ZnSiAsP (Cc) by r2SCAN + SOC -> undoped Seebeck coefficient with scattering by density of states (900 K) -57 μV/K
Ba2LaAg5Se6 (C2/m, no. 12) by HSE06 + SOC -> undoped Seebeck coefficient with scattering by density of states (900 K) -556 μV/K
Ca2ZnPN (P21/m) by HSE06 + SOC -> undoped Seebeck coefficient with scattering by density of states (900 K) 913 μV/K
HfNiSi (Pnma, no. 62) by r2SCAN + SOC (remark: The undoped crystal's own electrons and holes change the coefficient by 10 μV/K or more up to 10²⁰ per cm³ at 300 K, up to 10²¹ at 600 K and up to 10²¹ at 900 K, and the second set's often at heavier doping and lower temperature too. Those values, of which some even have their sign reversed, hang on the overlap, and on giving electrons and holes the same relaxation time. HSE06 gives these bands no gap) -> undoped Seebeck coefficient with scattering by density of states (300 K) 24 μV/K, undoped Seebeck coefficient with scattering by density of states (600 K) 10 μV/K, undoped Seebeck coefficient with scattering by density of states (900 K) -3 μV/K
AlSb (P42/mnm) by r2SCAN + SOC (remark: The undoped crystal's own electrons and holes change the coefficient by 10 μV/K or more up to 10¹⁸ per cm³ at 900 K, and the second set's often at heavier doping and lower temperature too. Those values hang on the gap, and on giving electrons and holes the same relaxation time. r2SCAN usually makes a gap too narrow. HSE06 gives these bands a gap of 1.12 eV) -> undoped Seebeck coefficient with scattering by density of states (600 K) -418 μV/K, undoped Seebeck coefficient with scattering by density of states (900 K) -290 μV/K
AgAuGa2Te4 (I-4, no. 82) by HSE06 + SOC -> undoped Seebeck coefficient with scattering by density of states (300 K) -959 μV/K, undoped Seebeck coefficient with scattering by density of states (600 K) -495 μV/K, undoped Seebeck coefficient with scattering by density of states (900 K) -328 μV/K
CdGeAsP (Cc, no. 9) by HSE06 + SOC -> undoped Seebeck coefficient with scattering by density of states (600 K) -882 μV/K, undoped Seebeck coefficient with scattering by density of states (900 K) -591 μV/K
MgSn2O3 (Pnma) by HSE06 + SOC -> undoped Seebeck coefficient with scattering by density of states (900 K) -319 μV/K
Au2SeS (Cm, no. 8) by r2SCAN + SOC (remark: The undoped crystal's own electrons and holes change the coefficient by 10 μV/K or more up to 10¹⁸ per cm³ at 300 K, up to 10¹⁹ at 600 K and up to 10²⁰ at 900 K, and the second set's often at heavier doping and lower temperature too. Those values, of which some even have their sign reversed, hang on the gap, and on giving electrons and holes the same relaxation time. r2SCAN usually makes a gap too narrow. HSE06 gives these bands a gap of 0.55 eV) -> undoped Seebeck coefficient with scattering by density of states (300 K) -362 μV/K, undoped Seebeck coefficient with scattering by density of states (600 K) -215 μV/K, undoped Seebeck coefficient with scattering by density of states (900 K) -167 μV/K
CdIn2GeAs4 (I-42m, no. 121) by HSE06 + SOC -> undoped Seebeck coefficient with scattering by density of states (300 K) -727 μV/K, undoped Seebeck coefficient with scattering by density of states (600 K) -344 μV/K, undoped Seebeck coefficient with scattering by density of states (900 K) -217 μV/K
LaBiO4 (C2/c) by r2SCAN + SOC (remark: The undoped crystal's own electrons and holes change the coefficient by 10 μV/K or more up to 10¹⁸ per cm³ at 900 K, and the second set's often at heavier doping and lower temperature too. Those values hang on the gap, and on giving electrons and holes the same relaxation time. r2SCAN usually makes a gap too narrow. HSE06 gives these bands a gap of 2.49 eV) -> undoped Seebeck coefficient with scattering by density of states (900 K) -780 μV/K
Ba2Bi2O5 (P4/mmm, no. 123) by r2SCAN + SOC (remark: The undoped crystal's own electrons and holes change the coefficient by 10 μV/K or more up to 10²⁰ per cm³ at 300 K, up to 10²⁰ at 600 K and up to 10²⁰ at 900 K, and the second set's often at heavier doping and lower temperature too. Those values, of which some even have their sign reversed, hang on the overlap, and on giving electrons and holes the same relaxation time. r2SCAN can close a real gap. HSE06 gives these bands no gap) -> undoped Seebeck coefficient with scattering by density of states (300 K) 3 μV/K, undoped Seebeck coefficient with scattering by density of states (600 K) 6 μV/K, undoped Seebeck coefficient with scattering by density of states (900 K) 10 μV/K
Ge2SiS6 (Ibam, no. 72) by r2SCAN + SOC -> undoped Seebeck coefficient with scattering by density of states (900 K) -521 μV/K
PtIn6Ga2O8 (Fm-3m, no. 225) by r2SCAN + SOC (remark: The undoped crystal's own electrons and holes change the coefficient by 10 μV/K or more up to 10¹⁸ per cm³ at 600 K and up to 10¹⁹ at 900 K, and the second set's often at heavier doping and lower temperature too. Those values, of which some even have their sign reversed, hang on the gap, and on giving electrons and holes the same relaxation time. r2SCAN usually makes a gap too narrow. HSE06 gives these bands a gap of 1.47 eV; The holes are so heavy that they may hop rather than move in bands, which the calculation assumes) -> undoped Seebeck coefficient with scattering by density of states (600 K) -605 μV/K, undoped Seebeck coefficient with scattering by density of states (900 K) -373 μV/K
BaSiTe3 (P-1, no. 2) by r2SCAN + SOC (remark: The undoped crystal's own electrons and holes change the coefficient by 10 μV/K or more up to 10¹⁸ per cm³ at 900 K, and the second set's often at heavier doping and lower temperature too. Those values hang on the gap, and on giving electrons and holes the same relaxation time. r2SCAN usually makes a gap too narrow. HSE06 gives these bands a gap of 1.43 eV) -> undoped Seebeck coefficient with scattering by density of states (600 K) 383 μV/K, undoped Seebeck coefficient with scattering by density of states (900 K) 81 μV/K
AgInTe2 (P-4m2, no. 115) by HSE06 + SOC -> undoped Seebeck coefficient with scattering by density of states (300 K) -760 μV/K, undoped Seebeck coefficient with scattering by density of states (600 K) -387 μV/K, undoped Seebeck coefficient with scattering by density of states (900 K) -258 μV/K